DFT results

| formula | space group | functional | computed band gap in the photodiode [eV] |
|---|---|---|---|
| SbPS4 (antimony thiophosphate) | No. 2 | HSE06, with r2SCAN's spin-orbit correction | 2.70 |